We ran LDA+SOC on Al3As2GaPSb in Pm, No. 6 (remark: doubtful: it includes the strain energy of another functional's geometry) and found that its energy relative to the composition-weighted average of GaAl3As3Sb and GaAl3P3Sb in their Amm2 forms is 0.870 meV per atom.